Compound & Symmetry & Case & Method & Remark & Result \\
\hline
Ta$_2$WMo$_3$ & P4/mmm & - & DFT-LDA & - & density of electronic states g(E) within roughly 0.2 eV on either side of the Fermi level 0.485 states/eV per atom \\
CaMn$_2$Sb$_2$ & P2$_1$/m & at the lattice parameters of CaMn$_2$Bi$_2$ & GGA-PBEsol & - & lowest q = 0 optical phonon frequency ν$_{opt}$ (minus sign if imaginary) 57.46 1/cm \\
Cu$_2$SiO$_3$ & Cmc2$_1$ & biaxially strained by +1.6% in the (100) plane, cell otherwise fixed & rVV10 & - & average nearest-neighbor distance ⟨d$_{NN}$⟩ 1.741 Å; minimum distance from Cu to its nearest neighbors 1.916 Å; distance from copper to the furthest atom in its first coordination sphere 1.916 Å \\
InAlPSb & Pmm2 & -2% (001) biaxial strain & HSE & - & computed band-gap energy 0.85 eV \\
rocksalt gallium(III) antimonide & - & - & GGA-PBEsol & - & density of electronic states g(E) within roughly 0.2 eV on either side of the Fermi level 0.542 states/eV per atom; mean magnitude of the group velocity on the Fermi surface 11.74 10⁵ m/s \\
Hf$_3$Pt$_2$SSe$_9$ & P3m1 & +1% strain applied along the [1$\bar{1}$00] axis & rVV10 & - & lowest q = 0 optical phonon frequency ν$_{opt}$ (minus sign if imaginary) 12.76 1/cm \\
ReVS3Te & No. 156 & - & rVV10 & without LO-TO splitting & highest Γ-point phonon frequency 375 1/cm \\
MoB3 & R-3m & - & optB88-vdW & - & density of electronic states g(E) within roughly 0.2 eV on either side of the Fermi level 0.124 states/eV per atom \\
AgBiOSe & P4/nmm & biaxially strained by +3% in the (110) plane, cell otherwise fixed & rMGGAC & - & computed E$_g$ (direct) 0.983 eV \\
LuWN$_3$ & P2$_1$/m & - & DD-RSH-CAM & - & computed E$_g$ (direct) 2.416 eV \\
δ-AuSn & - & - & PET-OMat-S (machine-learned potential) & - & lowest q = 0 optical phonon frequency ν$_{opt}$ (minus sign if imaginary) 43.26 1/cm \\
VFe4AlPb2 & R-3m & - & PET-OMat-S (machine-learned potential) & without LO-TO splitting & highest Γ-point phonon frequency 260 1/cm \\
CaHe$_2$SnF$_6$ & Fm$\bar{3}$m & - & GGA-PBEsol & - & ε$_s$ 5.0 \\
SrPtCuZn & R3m & - & PET-OMat-S (machine-learned potential) & - & C$_{44}$ 12.30 GPa; Hill-averaged Poisson ratio 0.306; polycrystalline P-wave velocity 3.269 km s⁻¹; transverse sound velocity v$_t$ of the polycrystalline aggregate 1.727 km s⁻¹; θ$_D$ from the mean sound velocity 204.7 K \\
Cd3Sn3Se2Te4 & C2/m & - & r²SCAN & - & atomic volume 28.6 Å3/atom \\
TiPtCuIn & F$\bar{4}$3m & at the lattice parameters of TiNiCuIn & PET-OMat-S (machine-learned potential) & without LO-TO splitting & highest Γ-point phonon frequency 239 1/cm \\